DFT results

r2SCAN predicts that Al substituting for Cu at the coincidence interface of Al-terminated θ-CuAl2(001) with N-terminated WC-type TaN(0001) (Γ = 1/1.08 nm⁻² (antisite atoms), 3:15 surface-cell registry, azimuthal rotation 15°, TaN strained 0.1% and -3.7%) (remark: this method missed its lab check; an idealized interface, with no sites tried inside the TaN; the conductor would break within itself first; the fracture surfaces are metastable) has a Rice-Wang change in the work of separation per antisite atom (negative if embrittling) (antisite atom on the CuAl2 fracture surface) of -0.07 eV and a change in the work of separation per area (antisite atom on the CuAl2 fracture surface) of -0.01 J/m².

RPBE predicts that Ru occupying Al sites at the coincidence-lattice interface of RuAl(110) against Si-terminated SiC(111) of the 3C polytype (Γ = 1/1.64 nm⁻² (antisite atoms), 13:20 surface-cell registry, azimuthal rotation 16.1°, SiC strained 0.8% and -1.3%) (remark: the same calculation in r2SCAN missed its lab check; an idealized interface, with no sites tried inside the SiC; includes a transfer of charge that parted faces wouldn't have) has a Rice-Wang change in the work of separation per antisite atom (negative if embrittling) (antisite atom on the SiC fracture surface) of 1.69 eV.